First-principles data

Q: What does GLLB-SC give for a sheet of NbSe2Cl2 (+2% uniaxial strain in its plane, at right angles to a shortest lattice vector)?
A: The electron effective mass is 1.52 electron masses.

Task: estimate the r2SCAN meta-GGA result for tetragonal CdGeK2Te4 (I-42m).
Answer: electron effective mass 0.34 electron masses

Task: estimate the WC result for YAlN2 (C2/m).
Answer: electron effective mass 0.33 electron masses

Task: estimate the r2SCAN meta-GGA result for cubic SrZrF6 (strontium hexafluorozirconate) (Fm-3m) (in the SrTiF6 lattice) (remark: doubtful).
Answer: electron effective mass 2.87 electron masses

Q: What does r2SCAN+D3(BJ) give for tetragonal Bi2OSe2 (P4/nmm) (pressure: 2 GPa)?
A: The electron effective mass is 0.18 electron masses.

Task: estimate the HSE06 hybrid DFT result for Ba2AgSbO6 (I4/m) (+2.4% uniaxial strain along [001], other dimensions held).
Answer: electron effective mass 4.24 electron masses

Q: What does DFT (PBEsol) give for Ruddlesden–Popper O7Sr3Ti2 (I4/mmm) ((110) plane strained biaxially by -4.5%, remaining dimensions unchanged)?
A: The electron effective mass is 0.53 electron masses.

Q: What does HSE06+D3 give for triclinic C10H9N3 (P-1) (pressure: 1 GPa) (remark: doubtful)?
A: The electron effective mass is 5.70 electron masses.

Task: estimate the TASK result for rhombohedral AlB2O6Y (R-3).
Answer: electron effective mass 1.54 electron masses

Task: estimate the SOGGA11 result for monoclinic Br3CF3Ge (C2/m).
Answer: electron effective mass 1.79 electron masses

Task: estimate the r2SCAN+rVV10 result for triclinic C22H12S4 (P-1) (pressure: 2 GPa).
Answer: electron effective mass 2.65 electron masses

Task: estimate the DFT (PBEsol) result for tetragonal zirconium titanium oxide (Zr3TiO8) (I-42m) ((001) plane strained biaxially by +1.6%, remaining dimensions unchanged) (remark: doubtful).
Answer: electron effective mass 1.44 electron masses

Q: What does HISS+SOC give for monoclinic rubidium silver gold selenide (RbAg2AuSe2) (C2/m)?
A: The electron effective mass is 0.43 electron masses.

Task: estimate the DFT-LDA result for monoclinic Al4AsGa2P5 (Cm) ((001) plane strained biaxially by +3%, remaining dimensions unchanged).
Answer: electron effective mass 0.37 electron masses

Q: What does TASK give for BaSrSbI (R3m)?
A: The electron effective mass is 0.45 electron masses.

Task: estimate the GAM result for LaScCu2O4 (P-3m1) (remark: doubtful).
Answer: electron effective mass 3.80 electron masses